DFT results

BEEF-vdW predicts that Ga3Te4 (space group C2/m) has a density of states within about 0.2 eV of the Fermi energy of 0.231 states/eV per atom. r²SCAN gives Y2Zr2Se7 (space group C2/m) a direction-averaged hole mass mh (harmonic mean) of 0.569 m_0.